Simulation summary

Q: What does LAK on r2SCAN geometries give for GaAs:Ge (F-43m, N_Ge = 3.4×10²⁰ cm⁻³, 1.56% of Ga sites) (periodic dopants in the neutral charge state, lattice vectors of the r2SCAN-relaxed undoped host, spin-orbit effects omitted) (remark: not checked against measurements)?
A: The ΔE_VBM (doped minus undoped, host cores aligned) is -0.019 eV, the spectral weight retained by the valence band edge is 100 % and the Ge-projected weight of the valence-band edge is 0.2 %.